{"compound": "ZrPdAuIn", "space_group": "F-43m, no. 216", "method": "rev-vdW-DF2", "density of states within about 0.2 eV of the Fermi level [states/eV per atom]": 0.445, "mean Fermi velocity [10⁵ m/s]": 5.799}
{"compound": "Ni2AgAl4", "space_group": "R-3m", "method": "r2SCAN+rVV10", "density of states within about 0.2 eV of the Fermi level [states/eV per atom]": 0.400}
{"compound": "MgTiAg4", "space_group": "Cmmm, no. 65", "system": "[100] axis strained uniaxially by -1.5%", "method": "HSE12", "density of states within about 0.2 eV of the Fermi level [states/eV per atom]": 0.265, "energy relative to the unstrained cell [meV/atom]": 2.138, "uniaxial stress, positive in tension [GPa]": -2.580}
{"compound": "V4N", "space_group": "Pm-3m", "method": "LDA", "density of states within about 0.2 eV of the Fermi level [states/eV per atom]": 1.211, "elastic constant C11 [GPa]": 323.7, "elastic constant C12 [GPa]": 227.8, "elastic constant C44 [GPa]": -13.70}
{"compound": "ordered Mg0.5Zn0.5La2Ag", "space_group": "R-3m, no. 166", "system": "[0001] axis strained uniaxially by +0.5%", "method": "r²SCAN", "density of states within about 0.2 eV of the Fermi level [states/eV per atom]": 1.038, "energy relative to the unstrained cell [meV/atom]": 0.126, "uniaxial stress, positive in tension [GPa]": 0.320}
{"compound": "ordered AlTe0.5S0.5", "space_group": "P4/mmm, no. 123", "system": "same cell size and shape as Ga2TeS", "method": "PBEsol", "density of states within about 0.2 eV of the Fermi level [states/eV per atom]": 0.354, "mean Fermi velocity [10⁵ m/s]": 8.481}
{"compound": "V5Cr3", "space_group": "P4/mmm, no. 123", "system": "+2% uniaxial deformation along [110], cell otherwise fixed", "method": "r²SCAN", "density of states within about 0.2 eV of the Fermi level [states/eV per atom]": 1.160, "energy relative to the unstrained cell [meV/atom]": 3.364, "uniaxial stress, positive in tension [GPa]": 4.533}
{"compound": "Pd6NiBi", "space_group": "P4/mmm", "method": "WC", "density of states within about 0.2 eV of the Fermi level [states/eV per atom]": 1.403, "spin polarisation near the Fermi level [%]": -45.72, "largest spin moment on one atom [μB]": 0.780}
{"compound": "Ag7Pb3", "space_group": "C2/m, no. 12", "system": "pressurized to 10 GPa", "method": "rev-vdW-DF2", "density of states within about 0.2 eV of the Fermi level [states/eV per atom]": 0.289}
{"compound": "CuPt4Ni3", "space_group": "I4/mmm, no. 139", "method": "BEEF-vdW", "density of states within about 0.2 eV of the Fermi level [states/eV per atom]": 1.192, "spin polarisation near the Fermi level [%]": -48.84, "largest spin moment on one atom [μB]": 0.790}
{"compound": "HfFeIr6", "space_group": "Fm-3m", "system": "on the lattice of HfTaIr6", "method": "r²SCAN", "density of states within about 0.2 eV of the Fermi level [states/eV per atom]": 0.931, "spin polarisation near the Fermi level [%]": 28.96, "largest spin moment on one atom [μB]": 3.414}
{"compound": "LiTiPb2O6", "space_group": "R3, no. 146", "method": "TASK", "density of states within about 0.2 eV of the Fermi level [states/eV per atom]": 0.283}